{"formula": "Ag2SeTe2", "sg": "C2/m", "case": "(010) surface, 8.2 Å film", "xc": "r²SCAN", "density of states within about 0.2 eV of the Fermi energy [states/eV per atom]": 0.369}
{"formula": "GeNbRu", "sg": "P-6m2", "xc": "r2SCAN+D3(BJ)+SOC", "density of states within about 0.2 eV of the Fermi energy [states/eV per atom]": 0.463, "avg. Fermi velocity vF [10⁵ m/s]": 6.036}